Calculated properties

Within ωB97X-D3(BJ), gaseous TeHF⁻ (doublet, anion of: fluorohydridotellurium) is found to have a distance between the tellurium and hydrogen atoms of 1.653 Å, a distance between the tellurium and fluorine atoms of 2.287 Å and a θ(F–Te–H) of 80 degrees. gaseous TeHI⁻ (doublet, anion of: hydridoiodotellurium) was studied in ωB97X-D3(BJ), where its distance between the tellurium and hydrogen atoms equals 1.650 Å, its distance between the tellurium and iodine atoms equals 3.186 Å and its θ(H–Te–I) equals 86 degrees. gaseous TeHEt was studied in PBE0-D3(BJ), where its interatomic distance between the central tellurium atom and the hydrogen atom of the ligand equals 1.659 Å, its interatomic distance between the central tellurium atom and the carbon atom of the ligand equals 2.153 Å, its q$_{IAO}$ of the central Te equals 0.12 e and its QTAIM atomic charge q(Te) at the central atom equals 0.39 e. Within ωB97X-D3(BJ), gaseous TeH(CF3) (name: hydrido(trifluoromethyl)tellurium) is found to have a distance between the tellurium and hydrogen atoms of 1.649 Å, a distance between the tellurium and carbon atoms of 2.156 Å and a θ(C–Te–H) of 91 degrees. Within PBE0-D3(BJ), gaseous TeH(OSiMe3) is found to have an interatomic distance between the central tellurium atom and the hydrogen atom of the ligand of 1.666 Å, an interatomic distance between the central tellurium atom and the oxygen atom of the ligand of 1.950 Å, a q$_{IAO}$ of the central Te of 0.47 e and a QTAIM atomic charge q(Te) at the central atom of 0.80 e. Within ωB97X-D3(BJ), gaseous TeH(NMe2)⁺ (doublet, cation of: (dimethylamido)hydridotellurium) is found to have a central atom–ligand distance d(Te–H) of 1.651 Å, a distance between the tellurium and nitrogen atoms of 1.953 Å and a θ(H–Te–N) of 93 degrees. Within PBE0-D3(BJ), gaseous TeH(OMe) is found to have an interatomic distance between the central tellurium atom and the hydrogen atom of the ligand of 1.669 Å, an interatomic distance between the central tellurium atom and the oxygen atom of the ligand of 1.957 Å, a q$_{IAO}$ of the central Te of 0.45 e and a QTAIM atomic charge q(Te) at the central atom of 0.79 e. Within ωB97X-D3(BJ), gaseous TeH(SMe) (name: hydrido(methanethiolato)tellurium) is found to have a central atom–ligand distance d(Te–H) of 1.657 Å, a distance between the tellurium and sulfur atoms of 2.349 Å and a θ(H–Te–S) of 96 degrees. gaseous TeH(SiH3)⁺ (doublet, cation of: hydrido(silyl)tellurium) was studied in ωB97X-D3(BJ), where its central atom–ligand distance d(Te–H) equals 1.655 Å, its distance between the tellurium and silicon atoms equals 2.570 Å and its θ(H–Te–Si) equals 92 degrees. Within ωB97X-D3(BJ), gaseous TeH(NHMe)⁺ (doublet, cation of: hydrido(methylamido)tellurium) is found to have a central atom–ligand distance d(Te–H) of 1.653 Å, a distance between the tellurium and nitrogen atoms of 1.936 Å and a θ(H–Te–N) of 93 degrees.